Computed values

| crystal | space group | case | functional | remark | principal ³¹P hyperfine value (smallest in size) [MHz] | principal ³¹P hyperfine value (middle in size) [MHz] | principal ³¹P hyperfine value (largest in size) [MHz] |
|---|---|---|---|---|---|---|---|
| periclase (magnesia) | - | substitutional P on the O site (PO), charge +1, spin 1, about D3d symmetry, nucleus: P with 6 Mg at 2.35 Å, part of the defect and with the most spin | HSE06 hybrid DFT | the isotropic part lacks core polarization | 128 | 128 | -270 |
| α-quartz silicon dioxide | #154 | substitutional N on the O site next to substitutional P on the Si site (NO–PSi), charge +1, spin 1/2, about C1 symmetry, nucleus: P with 3 O at 1.53 Å and 1 N at 1.62 Å, part of the defect, 1.62 Å from the atom with the most spin | HSE06 hybrid DFT | the isotropic part lacks core polarization | -91.6 | -96.5 | -98.3 |
| β-trisilicon tetranitride | - | substitutional P on the N site (PN), charge +1, spin 1/2, on the N site with 3 Si at a mean 1.73 Å, about C3h symmetry, nucleus: P with 3 Si at 2.12 to 2.13 Å, part of the defect and with the most spin | HSE06 hybrid DFT | this charge is never the stable one; the isotropic part lacks core polarization | -5.80 | -5.80 | 786 |